When the gas-phase reaction BMe2(vinyl) → BHMe2 + C2H2 is calculated with transition-state theory on r2SCAN-D4//PBE0-D3(BJ) (remark: not checked against measurements), the log10 of the high-pressure-limit rate constant in s⁻¹ at 200 °C is -11.5, the log10 of the high-pressure-limit rate constant in s⁻¹ at 300 °C is -7.2 and the log10 of the high-pressure-limit rate constant in s⁻¹ at 400 °C is -4.1. When the gas-phase reaction Zr(NMe2)3(OEt) → ZrH(NMe2)3 + MeCHO is calculated with transition-state theory on ωB97M(2)//PBE0-D3(BJ) (remark: not checked against measurements; the saddle lies below the separated products), the log10 of the high-pressure-limit rate constant in s⁻¹ at 200 °C is -10.6, the log10 of the high-pressure-limit rate constant in s⁻¹ at 300 °C is -6.4 and the log10 of the high-pressure-limit rate constant in s⁻¹ at 400 °C is -3.5. When the gas-phase reaction AsH2(NiPr2) → AsH2(NHiPr) + propene is calculated with transition-state theory on r2SCAN-D4//PBE0-D3(BJ) (remark: not checked against measurements), the log10 of the high-pressure-limit rate constant in s⁻¹ at 200 °C is -14.1, the log10 of the high-pressure-limit rate constant in s⁻¹ at 300 °C is -9.3 and the log10 of the high-pressure-limit rate constant in s⁻¹ at 400 °C is -5.9. When the gas-phase reaction SiH3(OEt) → SiH4 + MeCHO is calculated with transition-state theory on CCSD(T)//PBE0-D3(BJ) (remark: not checked against measurements), the log10 of the high-pressure-limit rate constant in s⁻¹ at 200 °C is -20.2, the log10 of the high-pressure-limit rate constant in s⁻¹ at 300 °C is -14.4 and the log10 of the high-pressure-limit rate constant in s⁻¹ at 400 °C is -10.2. We ran transition-state theory on ωB97M-V//PBE0-D3(BJ) on the gas-phase reaction ZnMe(NHEt) → ZnHMe + HN=CHMe (remark: not checked against measurements) and found that its log10 of the high-pressure-limit rate constant in s⁻¹ at 200 °C is -5.8, its log10 of the high-pressure-limit rate constant in s⁻¹ at 300 °C is -2.5 and its log10 of the high-pressure-limit rate constant in s⁻¹ at 400 °C is -0.1. When the gas-phase reaction Ba(OiPr)2 → Ba(OH)(OiPr) + propene is calculated with transition-state theory on PBE0-D3(BJ) (remark: not checked against measurements), the log10 of the high-pressure-limit rate constant in s⁻¹ at 200 °C is -14.4, the log10 of the high-pressure-limit rate constant in s⁻¹ at 300 °C is -9.5 and the log10 of the high-pressure-limit rate constant in s⁻¹ at 400 °C is -6.1. We ran transition-state theory on PBE0-D3(BJ) on the gas-phase reaction S(OiPr)2 → SH(OiPr) + Me2CO (remark: not checked against measurements) and found that its log10 of the high-pressure-limit rate constant in s⁻¹ at 200 °C is -9.0, its log10 of the high-pressure-limit rate constant in s⁻¹ at 300 °C is -5.0 and its log10 of the high-pressure-limit rate constant in s⁻¹ at 400 °C is -2.2. We ran transition-state theory on r2SCAN-D4//PBE0-D3(BJ) on the gas-phase reaction AlMe2(OEt) → AlMe2(OH) + C2H4 (remark: not checked against measurements) and found that its log10 of the high-pressure-limit rate constant in s⁻¹ at 200 °C is -14.6, its log10 of the high-pressure-limit rate constant in s⁻¹ at 300 °C is -9.7 and its log10 of the high-pressure-limit rate constant in s⁻¹ at 400 °C is -6.2.